Within DFT-r2SCAN, Ta6NbRu (I4/mmm) is found to have a mean Bader charge (Ta) of 0.22 e, a mean Bader charge (Nb) of 0.18 e and a mean Bader charge (Ru) of -1.47 e.
Within DFT-r2SCAN, KRa2ReO6 (P21/c) is found to have a mean Bader charge (K) of 0.82 e, a mean Bader charge (Ra) of 1.67 e, a mean Bader charge (Re) of 3.11 e and a mean Bader charge (O) of -1.21 e.
Within r2SCAN+U, V4Mo2O13 (P1) is found to have a mean Bader charge (V) of 2.08 e, a mean Bader charge (Mo) of 2.78 e and a mean Bader charge (O) of -1.07 e.
Within r2SCAN+rVV10, SbP2 (C2/m) is found to have a mean Bader charge (Sb) of 0.45 e and a mean Bader charge (P) of -0.22 e.
CaLaSn4 (Cmcm) was studied in DFT-r2SCAN, where its mean Bader charge (Ca) equals 1.35 e, its mean Bader charge (La) equals 1.36 e and its mean Bader charge (Sn) equals -0.68 e.
Within DFT-r2SCAN, Nb5Ni4P4 (I4/m) is found to have a mean Bader charge (Nb) of 1.04 e, a mean Bader charge (Ni) of -0.09 e and a mean Bader charge (P) of -1.20 e.
Ca2CdSnBr8 (P2/m) was studied in r2SCAN+rVV10, where its mean Bader charge (Ca) equals 1.57 e, its mean Bader charge (Cd) equals 1.12 e, its mean Bader charge (Sn) equals 1.23 e and its mean Bader charge (Br) equals -0.69 e.
Sr3AtO6 (R-3) was studied in DFT-r2SCAN, where its mean Bader charge (Sr) equals 1.62 e, its mean Bader charge (At) equals 2.92 e and its mean Bader charge (O) equals -1.30 e.